First-principles data

[r2SCAN+U] Ba1 O9 V4(10-1) surface (P2/c, No. 13), O termination above O: scalar surface stress ½ Tr f (positive if tensile) = 0.8 N/m
[HSE06 hybrid DFT] HfSiO4 (I41/amd), Al on Si's site next to Y on Hf's site (remark: the host may rearrange around Al_Si–Y_Hf(+1)): binding energy of the complex (energy released on pairing) for Al_Si^• + Y_Hf^× → (Al_Si–Y_Hf)^• = 0.56 eV
[DD-RSH-CAM] MgCd4S5 (R3m), Li on Mg's site: charge-state transition level (+1/−1) referenced to the VBM = 0.93 eV, charge-state transition level (+1/−1) under the CBM = 2.12 eV
[r2SCAN meta-GGA] Nb2.25V0.75B2 (P4/mbm, No. 127), random alloy: cell volume per atom = 12.0 Å^3/atom